DFT results

| Crystal | Space group | Case | Theory | Remark | Result |
|---|---|---|---|---|---|
| Sr₆AsN | C2/m | -1% uniaxial strain along [100] | r²SCAN+D3(BJ)-ATM | - | density of states N(E) averaged over approximately E_F ± 0.2 eV 0.761 states/eV per atom; strain energy per atom 0.486 meV atom⁻¹; σ (uniaxial, tension positive) -0.341 GPa |
| MgZnO₂ | P4/mmm | - | PET-OMat-S (machine-learned potential) | - | volume 9.9 Å³/atom |
| HgInPTe | R3m | - | PET-MAD-S 1.6 (machine-learned potential) | - | volume 29.9 Å³/atom |
| Ga₂Al₅P₄Sb₃ | R3m | +3% biaxial strain in the (11-20) plane | DFT-PBEsol | without LO-TO splitting | highest phonon wavenumber at q = 0 (without LO–TO splitting) 415 cm^-1 |
| V₇Rh | Im3̄m | - | r²SCAN-L | - | density of states N(E) averaged over approximately E_F ± 0.2 eV 1.292 states/eV per atom |
| Al₂B | P6₃/mmc | on the lattice of Al2C | rVV10 | - | density of states N(E) averaged over approximately E_F ± 0.2 eV 0.327 states/eV per atom |
| CrGa2S4 | P-3m1 | +1.5% biaxial strain in the (0001) plane, other dimensions held | rVV10 | - | density of states N(E) averaged over approximately E_F ± 0.2 eV 0.557 states/eV per atom; spin polarisation near the Fermi level 52.23 %; highest spin magnetic moment among all atomic sites 3.221 Bohr magnetons; strain energy per atom 3.081 meV atom⁻¹; mean in-plane stress σ_∥ (positive = tensile) 1.544 GPa |
| Ta₂Al₃ | P4/m | - | DFT-HSE06 | - | computed E_gap 0.00 eV |
| HfTi₂S₆ | R3̄ | - | r²SCAN+D3(BJ) | - | minimum optical phonon frequency ω_min at the Γ point (imaginary modes negative) 71.65 cm^-1 |
| Mg₅CdTe₆ | P31m | - | PET-OMat-S (machine-learned potential) | - | enthalpy of formation -0.81 eV atom⁻¹ |
| AuAlS2 | I4/mcm | on the lattice of InAlS2 | AM05 | without LO-TO splitting | highest phonon wavenumber at q = 0 (without LO–TO splitting) 476 cm^-1 |
| K₃OI | Pm3̄m | - | DFT-PBEsol | doubtful | relative permittivity ε_r (electronic contribution, averaged over directions) 3.334; direction-averaged n(0) 1.826 |